Calculated properties

Li4TeSeO6 (#1) (superlattice with 1/1 periodicity) was studied in SevenNet-0 (machine-learned potential), where its θD from the mean sound velocity equals 338.8 K.

Sr2HfTaO6 (#123) (superlattice with 1/1 periodicity) was studied in PBEsol, where its θD from the mean sound velocity equals 473.2 K.

In2IBr (C2/m) (2 + 2 superlattice) was studied in PBEsol, where its θD from the mean sound velocity equals 138.7 K.

Within PET-OMAD-S (machine-learned potential), TaNbPSbS2 (#8) (superlattice with 1/1 periodicity) is found to have a θD from the mean sound velocity of 334.1 K.

CuAu-ordered GaSb0.5As0.5 (#115) (superlattice with 1/1 periodicity) was studied in r2SCAN (remark: doubtful: the k-mesh, or the interpolation on it, may be too coarse), where its θD from the mean sound velocity equals 302.7 K.

Within PET-MAD-S 1.6 (machine-learned potential), AlInGaP2As (#25) (superlattice with 1/1 periodicity) is found to have a θD from the mean sound velocity of 354.5 K.

InAlPSb (#156) was studied in MACE-MPA-0 (machine-learned potential), where its θD from the mean sound velocity equals 264.6 K.

YAgMg (#194) was studied in PET-MAD-S 1.6 (machine-learned potential), where its θD from the mean sound velocity equals 219.0 K.

Within r2SCAN, HfScN2 (P4/mmm) (1 + 1 superlattice) is found to have a θD from the mean sound velocity of 664.8 K.

Within MACE-MPA-0 (machine-learned potential), PdPtAs4 (#2) (superlattice with 1/1 periodicity) is found to have a θD from the mean sound velocity of 284.8 K.

Zn2Cd2S2TeSe (#42) (superlattice with 1/1 periodicity) was studied in PET-OMAD-S (machine-learned potential), where its θD from the mean sound velocity equals 228.1 K.

Within MACE-MPA-0 (machine-learned potential), Mn6ZnHgCN (#99) (superlattice with 1/1 periodicity) is found to have a θD from the mean sound velocity of 430.5 K.

ordered TaGe0.25Si1.75 (#44) was studied in SevenNet-l3i5 (machine-learned potential), where its θD from the mean sound velocity equals 415.3 K.

K2SnGeSb2 (#156) (superlattice with 1/1 periodicity) was studied in LDA, where its θD from the mean sound velocity equals 200.2 K.

Within MACE-MPA-0 (machine-learned potential), GaBiSb2Se6 (#1) (superlattice with 1/1 periodicity) is found to have a θD from the mean sound velocity of 110.6 K.

Ga2AlInSb4 (#25) (superlattice with 1/1 periodicity) was studied in SevenNet-0 (machine-learned potential), where its θD from the mean sound velocity equals 179.8 K.

Mg3Sb2As2P2 (#35) (superlattice with 1/1 periodicity) was studied in PET-OMAD-S (machine-learned potential), where its θD from the mean sound velocity equals 179.8 K.

Within PET-OMat-S (machine-learned potential), ordered Mo0.5W0.5N (#156) (superlattice with 2/2 periodicity) is found to have a θD from the mean sound velocity of 618.2 K.

Cu2ScAlO4 (P-3m1) (1 + 1 superlattice) was studied in MACE-MPA-0 (machine-learned potential), where its θD from the mean sound velocity equals 479.6 K.

Ba2Cd2BiAsF2 (#11) (superlattice with 2/2 periodicity) was studied in PBE, where its θD from the mean sound velocity equals 191.4 K.

ordered GaAs0.5P0.5 (#115) (superlattice with 2/2 periodicity) was studied in PET-OMat-S+D3(BJ) (machine-learned potential), where its θD from the mean sound velocity equals 360.7 K.

Within PBE, platinum diarsenide (#15) is found to have a θD from the mean sound velocity of 275.0 K. When PtAs2 (Pa-3) is measured, the Debye temperature is 325 K (approximate).

ZrSnS3Te (#1) (superlattice with 1/1 periodicity) was studied in PET-OMAD-S (machine-learned potential), where its θD from the mean sound velocity equals 133.8 K.

Within MACE-MPA-0 (machine-learned potential), ordered Ta0.5Nb0.5N (#44) (superlattice with 1/1 periodicity) is found to have a θD from the mean sound velocity of 534.1 K.

MnFeC2O6 (#148) (superlattice with 1/1 periodicity) was studied in CHGNet 0.3.0 (machine-learned potential) (remark: not the ground state), where its θD from the mean sound velocity equals 376.1 K.

Within PET-OMAD-S (machine-learned potential), ZrTiSiGe (#6) is found to have a θD from the mean sound velocity of 476.2 K.

CoPdNi2Ge2Si2 (#6) (superlattice with 1/1 periodicity) was studied in PET-OMat-S (machine-learned potential), where its θD from the mean sound velocity equals 395.9 K.

Within PET-MAD-S 1.6 (machine-learned potential), Cd3ZnS2Te2 (#6) is found to have a θD from the mean sound velocity of 198.4 K.

NaAgCl2 (#123) (superlattice with 1/1 periodicity) was studied in PBEsol, where its θD from the mean sound velocity equals 218.5 K.

ordered MgTe0.5Se0.5 (#129) (superlattice with 2/2 periodicity) was studied in PBE, where its θD from the mean sound velocity equals 314.6 K.

MgZnHgTe3 (#44) was studied in PET-OMAD-S (machine-learned potential), where its θD from the mean sound velocity equals 162.3 K.

Within MACE-MPA-0 (machine-learned potential), NbSiCSn (#31) (remark: doubtful: it relaxed to a cell whose proportions differ from the given one's by over 8%) is found to have a θD from the mean sound velocity of 377.8 K.